First-principles data

Crystal & Space group & System & Functional & Remark & Surface energy [J/m^2] \\
\hline
tetragonal Mg$_{3}$Zn$_{2}$In intermetallic & P4/mmm & (110) surface plane, 6.9 Å film & DFT-PBEsol & doubtful: the cells may differ in a second way, such as a distortion that only some of them made, so their differences needn't come from the stated change & 0.77 \\
HgZn4S3Se2 & Imm2 & (100) surface, 7.9 Å film & DFT-r2SCAN & - & 0.41 \\
orthorhombic IrAl$_{3}$ intermetallic & Pnma & (100) surface plane, 10.6 Å film & DFT-r2SCAN & doubtful & 1.91 \\
tetragonal Y$_{2}$PtIn intermetallic & P4/mmm & (110) surface plane, 7.5 Å film & DFT-r2SCAN & - & 1.04 \\